Compound, Symmetry, Method, Result
monoclinic CuAlTeSe, Cc, "PBEsol, with the gap widened to HSE06's", electronic dielectric constant with a scissor shift to the HSE06 band gap 7.4; static dielectric constant with the band gap corrected to the HSE06 value 9.2
Rb2Mo(O2)4, P21/c, r2SCANh, computed band gap Eg 2.9 eV